Calculated properties

GaMoSbO6 (P42nm) by DFT-r2SCAN -> magnitude of the Mo spin magnetic moment with spin-orbit coupling 1.05 μ_B
Hf4MnPd15 (P4/mmm) by DFT-r2SCAN -> magnetization M 0.22 μB/atom
CsRb2RuF6 (Pmmn, no. 59) by DFT-r2SCAN -> number of electrons in occupied 5p states per Cs atom 5.9, barycentre of the filled part of the Cs 5p band referenced to the valence band edge Ev -8.67 eV, number of electrons in occupied 4p states per Rb atom 6.0, barycentre of the filled part of the Rb 4p band referenced to the valence band edge Ev -11.13 eV, number of electrons in occupied 4d states per Ru atom 6.0, barycentre of the filled part of the Ru 4d band referenced to the valence band edge Ev -2.39 eV
Tl3InO3 (P2_1/m, no. 11) by r2SCAN+rVV10 -> mean atomic volume 18.7 Å³/atom
Ba7ZnBi2O2 (I4/mmm, no. 139) by r2SCAN+rVV10 -> Zn atomic magnetic moment μ(Zn) 0.51 μ_B
Pb2Cu10O4(SeO3)4Cl7 (Cm, no. 8) by r2SCAN+rVV10 -> effective density of states in the valence band at 300 K 1.9e+20 per cm³, VB1–VB2 splitting in the spin channel of the VBM 0.01 eV, absolute energy difference between the majority- and minority-spin VBMs 0.10 eV
CaTm2S4 (Pnma, no. 62) by DFT-HSE06 (remark: 4f levels left out) -> calculated energy band gap 2.44 eV
GaUI6 (C2/m, no. 12) by r2SCAN+rVV10 -> magnetization M 0.00 μB/atom
Au5Zn2Al3 (P-1, no. 2) by DFT-r2SCAN -> total DOS at the Fermi energy calculated with SOC 0.27 per eV per atom
Ni4Rh4Ga (I4/mmm) by DFT-r2SCAN -> elastic constant C11 374 GPa, elastic constant C12 105 GPa, elastic constant C13 161 GPa, elastic constant C33 303 GPa, elastic constant C44 123 GPa, elastic constant C66 50.6 GPa
UOs2Si2 (I4/mmm, no. 139) by DFT-r2SCAN -> spectral reflectance R(λ) at 450 nm 44 %, spectral reflectance R(λ) at 550 nm 46 %, spectral reflectance R(λ) at 633 nm 49 %, spectral reflectance R(λ) at 650 nm 49 %
ordered Rb0.5Li0.5Cl (Cmcm, no. 63) by r2SCAN+rVV10 -> elastic constant C11 38.5 GPa, elastic constant C12 22.7 GPa, elastic constant C13 9.7 GPa, elastic constant C22 37.7 GPa, elastic constant C23 13.3 GPa, elastic constant C33 36.4 GPa
C12H8O4Pb (C2/c, no. 15) by r2SCAN+rVV10 -> distance between the nearest hydrogen and carbon atoms 1.08 Å, distance between the nearest carbon and oxygen atoms 1.26 Å, shortest C–C bond length 1.35 Å, distance between the nearest lead and oxygen atoms 2.46 Å
Na4Be3O5 (C2/c, no. 15) by DFT-r2SCAN -> distance between the nearest beryllium and oxygen atoms 1.49 Å, distance between the nearest sodium and oxygen atoms 2.24 Å
BaCaZr2O6 (Cmmm, no. 65) by DFT-r2SCAN -> Bader partial charge averaged over Ba sites 1.56 e, Bader partial charge averaged over Ca sites 1.66 e, Bader partial charge averaged over Zr sites 2.65 e, Bader partial charge averaged over O sites -1.42 e
Ca2NbIr3 (P6_3/mmc, no. 194) by DFT-r2SCAN -> bulk modulus B0 158 GPa
Mg2TaPt3Sb3 (Cc, no. 9), 121Sb Mössbauer spectrum by DFT-r2SCAN -> average isomer shift relative to InSb 1.93 mm/s
C6H12N2O7P2 (P-1, no. 2) by r2SCAN+rVV10 shifted to the HSE06 gap -> threshold energy for direct absorption of 1 per micrometer 5.65 eV, calculated absorption onset energy minus bandgap 0.09 eV, threshold energy for direct absorption of 10 per micrometer 5.66 eV, 589 nm absorption coefficient due to k-conserving transitions 0.00 per μm, ideal solar conversion efficiency of a 0.5 micron thick PV cell without phonon-assisted absorption 0.0 %
Ca2Co2B2P4O16(OH)2·4H2O (P-1, no. 2) by r2SCAN+U -> VB1–VB2 splitting in the spin channel of the VBM 0.02 eV, absolute energy difference between the majority- and minority-spin VBMs 0.28 eV
LaMg2Ga2 (P4/mmm, no. 123) by DFT-r2SCAN -> color coordinate L* 79, a* (CIELAB colour) 4, CIELAB b* (+ yellow, − blue) 2, C* value in CIELAB color space 4
SrPd2SnBi (P4/nmm, no. 129) by DFT-r2SCAN -> λ at the reflectance dip 450 nm, reflectance at the dip minimum 29 %
Y2InGa (P4/mmm) by DFT-r2SCAN -> number of electrons in occupied 4s states per Ga atom 1.2, mean energy of the filled gallium 4s states measured from the Fermi level -6.48 eV, number of electrons in occupied 4p states per Ga atom 2.2, mean energy of the filled gallium 4p states measured from the Fermi level -2.11 eV
ZnIrAsO6 (P-31c, no. 163) by DFT-HSE06 -> calculated direct band gap 0.32 eV
Ba2MgGa3Al4 (P-4m2, no. 115) by DFT-r2SCAN -> number of electrons in occupied 3p states per Al atom 2.4, mean energy of the filled aluminum 3p states measured from the Fermi level -2.82 eV